DFT results

Calculations on a neutral H interstitial in CsAgC2 (P42/mmc) (32-atom cell, from the pure elements) with LDA (remark: doubtful: it includes the strain energy of another functional's geometry) yield a ΔEf of 0.86 eV.
With rev-vdW-DF2, we obtain for Ga_Al in L12 Pt3Al (on 1 of 8 sublattice sites) a near-Fermi-level density of states (DOS, window half-width ≈ 0.4 eV) of 0.580 states/eV per atom.
With HSE12, we obtain for CdSiSbAs (I212121) a calculated band-gap energy of 1.08 eV.
With r2SCAN, we obtain for the CdBiSb (11-20) surface (P3m1) (12.8 Å slab) (remark: doubtful: it includes the strain energy of another functional's geometry) a specific surface energy of 0.37 J m⁻².
With HISS, we obtain for Nb4CoIr3Pb4 (P-43m) a bulk modulus B of 185 GPa.
Calculations on the KAuBr3 (1 0 0) surface (C2/m) (16.2 Å slab) with optB88-vdW (remark: doubtful: it includes the strain energy of another functional's geometry) yield a specific surface energy of 0.29 J m⁻².
With MACE-MPA-0 (machine-learned potential), we obtain for La2RuNi3Si4 (P-4m2) a bulk modulus B of 104 GPa.
With r2SCAN+rVV10, we obtain for Sb_Pb in PbBrI (Pnma) (on 1 of 8 sublattice sites) a net spin magnetisation per cell of 1 μB and a largest atomic spin magnetic moment of 0.489 μB.